Calculated properties

Calculations on Ag on Ga's site in zinc-blende GaAs (F-43m) (charge -1, spin 1/2, about C1 symmetry, nucleus: As with 4 Ga at 2.45 to 2.47 Å, 3.95 Å from the atom with the most spin) with r2SCAN on HSE06 geometries (remark: sensitive to the k-mesh; the isotropic part lacks core polarization; in a test radical the isotropic part was over 25% off the all-electron value) yield a Fermi contact hyperfine constant of ⁷⁵As of 25.0 MHz and a ⁷⁵As anisotropic hyperfine constant b (A∥ = a + 2b) of 15.1 MHz.